At the GFN1-xTB (tight binding) level, S3SeZr2 (space group No. 156) (remark: doubtful: it relaxed to a cell whose proportions differ from the given one's by over 8%) shows a volume of 22 Å³/atom.
According to SevenNet-0 (machine-learned potential), Ba2InO4 (space group No. 139) has a volume of 18 Å³/atom.
According to BEEF-vdW, TiTa3Si2 (space group Fmm2) has a volume of 16 Å³/atom.
According to PET-OMAD-S (machine-learned potential), AlCNTi3 MAX phase (space group No. 164) has a volume of 12 Å³/atom.